DFT results

Crystal  Symmetry  Functional  Remark  Energy of mixing from HfTaSe and HfTaTe in the P4/nmm structure [meV/atom]
tetragonal ordered HfTaTe0.25Se0.75  I4mm, no. 107  MACE-MPA-0 (machine-learned potential)  doubtful: it includes the strain energy of another functional's geometry  5.928